First-principles data

According to r2SCAN, the (100) surface plane of ThNiSi in I41md (thickness t = 8.1 Å) has a DOS within ~0.2 eV of E_F of 0.761 states/eV per atom.
According to SOGGA, the (110) surface plane of NbW in Amm2 (thickness t = 7.8 Å) has a DOS within ~0.2 eV of E_F of 0.943 states/eV per atom.
At the PBEsol level, the (10-10) surface plane of LaScNiP2 in P63mc (thickness t = 10.4 Å) shows a DOS within ~0.2 eV of E_F of 0.569 states/eV per atom.
According to r2SCAN, the (110) surface plane of Sr2CaMg3 in P4/mmm (thickness t = 8.6 Å) has a DOS within ~0.2 eV of E_F of 0.944 states/eV per atom.
At the PBEsol level, the (110) surface of Ge2SbTe4 in C2/m (11.6 Å film) shows a DOS within ~0.2 eV of E_F of 0.364 states/eV per atom.
At the PBEsol level, the (001) surface plane of ScPtAg in P4/nmm (thickness t = 8.7 Å) shows a DOS within ~0.2 eV of E_F of 0.625 states/eV per atom.
At the r2SCAN level, the (11-20) surface of Hf3ZrBi2P2 in P3m1 (3.8 Å film) (remark: doubtful) shows a DOS within ~0.2 eV of E_F of 0.511 states/eV per atom.
At the TM level, the (11-20) surface plane of Ni2CuAl2 in P3m1 (thickness t = 7.9 Å) shows a DOS within ~0.2 eV of E_F of 0.546 states/eV per atom.
At the r2SCAN level, a slab model of the (110) surface of Y5Te (roughly 13 Å in thickness, outermost Y sites occupied by La) shows a DOS within ~0.2 eV of E_F of 1.332 states/eV per atom.
At the LDA level, the (101) surface of LaSc5Zn4 in P4/mmm (6.5 Å film) shows a DOS within ~0.2 eV of E_F of 1.301 states/eV per atom.
According to PBEsol, VSn2 in P6222 has a DOS within ~0.2 eV of E_F of 0.737 states/eV per atom, a spin polarisation near the Fermi level of 28.07 % and a maximum local spin moment of 0.474 Bohr magnetons.
According to r2SCAN, BaTiH4 in R-3m has a DOS within ~0.2 eV of E_F of 0.477 states/eV per atom.